Calculated properties

Task: estimate the HSE06+D3(BJ) result for HfZr2PtSe8 (P2/m).
Answer: calculated band-gap energy 1.04 eV

Task: estimate the PET-OMat-S (machine-learned potential) result for tetragonal CGa₂Hf₆ (P4/mmm, No. 123).
Answer: lowest optical phonon frequency at Γ (imaginary shown as negative) 79.66 1/cm